Calculated properties

Crystal	Symmetry	Case	Functional	Remark	Result
BaIrAlO$_{6}$	P312	-	MACE-MPA-0+D3(BJ) (machine-learned potential)	-	elastic modulus C$_{44}$ 35.05 GPa; VRH Poisson's ratio 0.326; longitudinal sound speed in the polycrystalline material 4.944 km/s; v$_{t}$ (polycrystal) 2.511 km/s; elastic Debye temperature θ$_{D}$ 342.7 K
RbMnCl3	P4/mbm	-	PBEsol+DMFT	not the ground state	calculated bandgap energy 4.3 eV
CoNiIn$_{6}$	Pmn2$_{1}$	-	r²SCAN	-	volume per atom 21 Å3/atom
Pt5Se9Te	P3m1	neutral Se-on-Pt antisite (site 3 of 5), 60-atom cell, from the pure elements	HSE06+D3(BJ)	doubtful: it includes the strain energy of another functional's geometry	formation energy 2.1 eV